First-principles data

compound & symmetry & case & functional & remark & result \\
\hline
SiC & F$\bar{4}$3m, no. 216 & P_C at the C core of the Lomer edge dislocation, Burgers vector 1/2⟨110⟩, line along ⟨110⟩, glide plane (001), core structure: 5/7 ring, one defect per 12.3 Å of line & r2SCAN meta-GGA & this method missed its lab check in Si; the crystal between the cell's cores is strongly sheared & binding energy to the dislocation in charge state +1 (positive = attractive) 1.39 eV \\
Si & Fd$\bar{3}$m, no. 227 & interstitial He at the perfect screw dislocation, Burgers vector 1/2⟨110⟩, line along ⟨110⟩, core structure: glide set, reconstructed with a double period, one defect per 15.4 Å of line & dielectric-dependent r2SCAN hybrid on r2SCAN geometries & the same calculation in r2SCAN missed its lab check; the clean core has a lower form, which was corrected for & binding energy to the dislocation in charge state 0 (positive = attractive) 0.65 eV \\